Formula  Case  Method  Remark  Result
Si(100)-(2×1), with one Cl on each dimer atom  etch step (*Ge)SiCl3 + Cl(g) → *Ge• + SiCl4(g) (Cl• breaking the last Si-Ge back bond, from the Si side; once the site has reacted with 2 Cl2; Ge in place of two of the site's Si neighbours), 1.18 nm² cell  transition-state theory on r²SCAN+rVV10  this method missed its lab check on barriers; includes the strain of a crowded layer; semilocal DFT tends to lower or remove radicals' barriers; without the halogen atom's spin-orbit coupling  log10 of the rate of crossing the barrier in s⁻¹ (from the gas at 1 Torr, per free site, 25 °C) 3.9; log10 of the rate of crossing the barrier in s⁻¹ (from the gas at 1 Torr, per free site, 250 °C) 4.2; log10 of the rate of crossing the barrier in s⁻¹ (from the gas at 1 Torr, per free site, 600 °C) 4.4
β-Si3N4(0001) substrate with reactive-site densities of 6.0 NH2/nm² and 6.0 NH/nm²  reaction N-Hf(C5H5)(NMe2)2* + NH3 → N-Hf(C5H5)(NH2)(NMe2)* + HNMe2 (co-reactant's ligand exchange; following N-H* + HfCp(NMe2)3 → N-Hf(C5H5)(NMe2)2* + HNMe2; the grafted Hf is bonded to one NH of the surface), A = 1.50 nm² per surface cell  transition-state theory on HSE06-D3(BJ)//r²SCAN+rVV10  r2SCAN+rVV10 missed its lab check on barriers  log10 of the rate of crossing the barrier in s⁻¹ (from the gas at 1 Torr, per free site, 100 °C) -3.7; log10 of the rate of crossing the barrier in s⁻¹ (from the gas at 1 Torr, per free site, 200 °C) -2.5; log10 of the rate of crossing the barrier in s⁻¹ (from the gas at 1 Torr, per free site, 300 °C) -1.7; log10 of the rate of crossing the barrier in s⁻¹ (from the gas at 1 Torr, per free site, 400 °C) -1.1; log10 of the rate constant of crossing the barrier in s⁻¹ (from the adsorbed state, 100 °C) 2.0; log10 of the rate constant of crossing the barrier in s⁻¹ (from the adsorbed state, 200 °C) 4.0